Computed values

| compound | case | method | Voronoi spin population of the atom [electrons] |
|---|---|---|---|
| diamond cubic Si | (Al$_{Si}$–Al$_{Si}$) defect complex, charge -1, spin 1/2, about D3d symmetry, nucleus: Si with 4 Si at 2.34 to 2.36 Å, 3.89 Å from the atom with the most spin, mean of 12 alike | PBEsol on HSE06 geometries | 0.001 |